DFT results

amorphous Si3N4 with 4.3 NH2 and 4.3 NH per nm², reaction [C2H3O2]* + MoF6 → F* + [C2H3O2]MoF5 at a full inhibitor layer of acetic acid (bound by AcOH + NH2* → C2H3O2* + NH3; 4.3 per nm²), less one molecule per cell,, 1.16 nm² cell, gas at 10 Pa / transition-state theory on rev-vdW-DF2//r²SCAN+rVV10 (remark: not checked against measurements; a higher saddle may lie on the way; an unconfirmed saddle; its edge-sharing tetrahedra may be unusually reactive; one patch of a glass that a learned potential made; the by-product is still bonded; the slab has a lower form; with estimated vibrations) / log10 of net reaction events per site per second at 250 °C, disregarding competing reactions -7.5 / log10 of net reaction events per site per second at 400 °C, disregarding competing reactions -5.9 / log10 of net reaction events per site per second at 550 °C, disregarding competing reactions -4.8
CH3CH2O adsorbed on Mo(110) / r²SCAN+rVV10//rev-vdW-DF2 (remark: the same calculation in rev-vdW-DF2 missed its lab check) / formation energy w.r.t. CH$_4$(g) + H$_2$O(g) + H$_2$(g) -0.14 eV
hexagonal boron nitride, point defect $\mathrm{Si_{N}}$ / HSE06 hybrid DFT (remark: not checked against measurements) / ZPL energy for electron capture by the 0 charge state 2.56 eV / Franck-Condon shift d$_{FC}$ for capture of an electron by a center of charge 0 0.64 eV / mean phonon energy ħω for electron capture at q = 0 99 meV / HR factor S, lower limit (e⁻ capture, charge state 0) 6.5 / classical barrier height E$_b$ for radiationless electron capture at defect charge 0 1.43 eV / E$_{em}$ (radiative e⁻ capture, initial charge 0) 1.92 eV
GaCl(NH$_3$) + Cl⁺ + 2e⁻ channel in the electron ionization of gas-phase GaCl$_2$(NH$_3$) / B2GP-PLYP-D3(BJ)//ωB97X-D3(BJ) (remark: not checked against measurements) / E$_{th}$ (thermochemical, 0 K) 15.43 eV